First-principles data

compound	symmetry	method	result
Rb2Na2ThO4	C2/m	DFT-PBEsol	shear modulus (Hill average) 22.23 GPa; Young's modulus (Hill average) 56.63 GPa; Poisson's ratio (Hill average) 0.274; longitudinal speed of sound in a polycrystal 3.817 km/s; transverse speed of sound in a polycrystal 2.131 km/s
CaSnTe2	P4/mmm	PET-MAD-S 1.6 (machine-learned potential)	shear modulus (Hill average) 24.59 GPa; Young's modulus (Hill average) 61.60 GPa; elastic constant C11 73.35 GPa; elastic constant C12 39.48 GPa; elastic constant C13 11.29 GPa; elastic constant C33 102.8 GPa